First-principles data

| crystal | space group | case | functional | remark | result |
|---|---|---|---|---|---|
| NbMo4Ni4P4 | I4/m, No. 87 | (301) surface | RPBE | on (301), C next to Mo and Nb, O to Nb | DFT-RPBE CO dissociation barrier starting from the gas-phase molecule 0.19 eV; DFT-RPBE CO dissociation barrier relative to the adsorbed molecule 1.74 eV; CO dissociation TS energy (RPBE) 0.19 eV; DFT-RPBE energy of side-by-side CO dissociation products -1.10 eV |
| Cd5TeSe4 | P3m1, No. 156 | Zn_i center | a hydrogen-like model (on r2SCAN+rVV10's band mass) | a hydrogen-like estimate | donor transition level below the conduction band minimum 0.02 eV; depth of the deepest CTL from the closest band edge 0.07 eV |
| CaAl2Se4 | Fddd, No. 70 | (001) surface | DFT-r2SCAN | may be polar | γ_surf 0.92 J m-2 |
| Ga16Sn7TcO32 | Cm | - | DFT-r2SCAN | - | shear elastic modulus 27 GPa; modulus of elasticity 71 GPa |